Simulation summary

Formula; Symmetry; Case; Theory; Remark; Result
indium arsenide (InAs); F-43m; Ti_In at the (111) intrinsic stacking fault, q = +1; HSE06 on r2SCAN geometries (VASP); "not checked against measurements; uncertain by about 0.005 eV from the potential step across the fault"; segregation energy (on the site nearest the fault plane, negative if bound, from the side of the polar fault on which the guest's energy is lower) -0.049 eV
clean Cu(111) surface; -; "surface Cu atom (bonded to 9 Cu, and to C of the adsorbate; 0.1 Å above the adsorbate-free surface's top heavy atom; Cu-Cu 2.50 to 2.59 Å, Cu-adsorbate C 2.40 Å; one of 2 alike) beside reacted Cr(CO)6 (split into C5CrO5 (on Cu) and CO (on Cu)), surface concentration Γ = 1.14 nm⁻²"; r2SCAN ΔSCF on r2SCAN+rVV10 geometries; "its lab check passed, but had no case like this; other products may be lower"; "core-level Cu 2p3/2 binding energy (from the Fermi level, calibrated to one measured line) 932.67 eV; core-level Cu 2p3/2 binding-energy shift (relative to the substrate's own line) -0.14 eV; initial-state part of the Cu 2p3/2 shift (relative to the substrate's own line) -0.21 eV; final-state (screening) part of the Cu 2p3/2 shift (relative to the substrate's own line) 0.07 eV"
wurtzite AlN; P63mc; Zr on Al's site, in its lowest form at each charge; HSE06; not checked against measurements; "transition level above valence band (0/-1) 5.22 eV; pressure coefficient of the transition level's height above the valence band (0/-1) 9 meV/GPa; pressure coefficient of the transition level's depth below the conduction band (0/-1) 35 meV/GPa"
single Cl_Sc defect 2.6 Å beneath the Sc-terminated ScSi(010) surface; -; axes c < a < b, Cl relaxes off the site; rev-vdW-DF2; "run without spin, though it may be magnetic; a whole plane shifted sideways, so it may depend on the slab's size"; "height of Cl above the clean surface's top atoms -3.30 Å; displacement of Cl from the lattice site 1.37 Å; distance from Cl to the nearest Sc 2.55 Å; distance from Cl to the nearest Si 2.59 Å; Bader charge of Cl -0.79 e; largest displacement of a host atom 0.44 Å"
Cl-terminated (-111) surface of monoclinic HfO2 with 9.2 Cl atoms per nm²; -; reaction Hf(C2H5)2* + 2 Cl* → Hf vacancy + HfCl2(C2H5)2(g) at a top Hf atom (originally bonded to 4 O and 3 Cl), surface area of 1.31 nm² per cell; ωB97M-V//r2SCAN+rVV10; "not checked against measurements; includes the strain of a crowded layer; may include a rearrangement of the surface"; desorption energy of the etch product 2.01 eV
reaction CH2CHCHC* → CHCHCHC* + H* on Si-terminated ZrSi2(021) (axes c < a < b); -; -; rev-vdW-DF2; not checked against measurements; reaction energy (each species adsorbed separately) -0.12 eV
β-silicon nitride; -; missing N atom paired with substitutional C on the Si site (VN–CSi), charge -2, C1 symmetry, atom: the defect's C, with 2 N and 1 Si as neighbours; r²SCAN; further local modes may be missing; "on-site force constant (stiffest axis, with all other atoms held) 33.5 eV/Å²; on-site force constant (middle axis, with all other atoms held) 27.8 eV/Å²; on-site force constant (softest axis, with all other atoms held) 9.43 eV/Å²"
bare Si(100), with buckled dimers (p(2×2)); -; N atom (bonded to 2 N) of intact adsorbed benzotriazole, coverage 0.85 per nm²; r2SCAN ΔSCF on r2SCAN+rVV10 geometries; "its lab check passed, but had no case like this; less sure, as electrons probably drifted into a level that the hole pulls down"; core-level N 1s binding energy (from the vacuum level of the adsorbate-free surface, calibrated to one measured line) 405.46 eV